Simulation summary

When Pt on Ga's site in zinc-blende GaAs in F-43m (charge -1, no free-carrier scattering) is calculated with r2SCAN + T-matrix and Boltzmann transport (remark: this method missed its lab check on dopants that give free carriers; the defect's scattering is probably a little low; rough, as its electronic state depends on the k-points; sensitive to a small gap between the defect's levels), the lattice heat conductivity for 1 × 10¹⁷ defects per cubic centimetre at room temperature is 42.4 W/m-K, the lattice thermal conductivity κ$_L$ (300 K, 1e18 defects/cm³) is 41.1 W/m-K, the k$_L$ (300 K, defect conc. 1e19 cm⁻³) is 33.7 W/m-K, the κ$_L$ at room temperature with 1 × 10²⁰ defects/cm³ is 18.4 W/m-K and the lattice part of the thermal conductivity at room temperature with 1 × 10²¹ defects per cm³ is 6.75 W/m-K.
When a beryllium-on-carbon substitution in 4H-SiC (4H, C(k) site, q = -2, defect concentration 1×10²⁰ cm⁻³, free-carrier scattering neglected, directionally averaged) is calculated with PBEsol (partly with r2SCAN force constants) + T-matrix and Boltzmann transport (remark: the same calculation in r2SCAN missed its lab check on dopants that give free carriers; the defect's scattering is probably a little low; the change in the bonds probably reaches beyond the atoms calculated), the κ$_L$ (300 K, defect IFC perturbation only) is 246 W/m-K.
We ran PBEsol (partly with r2SCAN force constants) + T-matrix and Boltzmann transport on a silicon-on-boron substitution in c-BN (charge state +1, free-carrier scattering neglected, defect concentration 1 × 10²⁰ cm⁻³) (remark: the same calculation in r2SCAN missed its lab check on dopants that give free carriers) and found that its κ$_L$ (300 K, defect mass perturbation only) is 552 W/m-K.
When a fluorine-on-antimony substitution in zinc-blende GaSb (neutral, off-site F, vacancy–interstitial-like, defect concentration 1×10²⁰ cm⁻³) is calculated with r2SCAN + T-matrix and Boltzmann transport (remark: this method missed its lab check), the κ$_L$ (300 K, defect mass perturbation only) is 27.1 W/m-K and the κ$_L$ (300 K, defect IFC perturbation only) is 11.2 W/m-K.
We ran PBEsol (partly with r2SCAN force constants) + T-matrix and Boltzmann transport on an arsenic-on-phosphorus substitution in zinc-blende AlP (neutral, defect concentration 1 × 10²⁰ cm⁻³) (remark: the same calculation in r2SCAN missed its lab check) and found that its κ$_L$ (300 K, defect mass perturbation only) is 54.6 W/m-K and its κ$_L$ (300 K, defect IFC perturbation only) is 81.0 W/m-K.
We ran r2SCAN + T-matrix and Boltzmann transport on a molybdenum interstitial defect in diamond (C) (neutral, defect concentration 1 × 10²⁰ cm⁻³) (remark: this method missed its lab check) and found that its lattice thermal conductivity at room temperature with defect scattering from force-constant changes only (defect mass neglected) is 768 W/m-K.
We ran r2SCAN + T-matrix and Boltzmann transport on Ga on Al's site in wurtzite AlN in P63mc (neutral, averaged over directions) (remark: this method missed its lab check) and found that its lattice heat conductivity for 1 × 10¹⁷ defects per cubic centimetre at room temperature is 344 W/m-K, its lattice thermal conductivity κ$_L$ (300 K, 1e18 defects/cm³) is 338 W/m-K, its k$_L$ (300 K, defect conc. 1e19 cm⁻³) is 299 W/m-K, its κ$_L$ at room temperature with 1 × 10²⁰ defects/cm³ is 184 W/m-K and its lattice part of the thermal conductivity at room temperature with 1 × 10²¹ defects per cm³ is 71.6 W/m-K.
We ran r2SCAN + T-matrix and Boltzmann transport on an iron-on-magnesium substitution in B1 MgO (defect density 1e20 cm-3, +1 charge state, 5 unpaired spins, electron-phonon scattering not included) (remark: this method missed its lab check on dopants that give free carriers; leaves out scattering by the defect's spin or reorientation) and found that its κ$_L$ (300 K, defect mass perturbation only) is 46.9 W/m-K.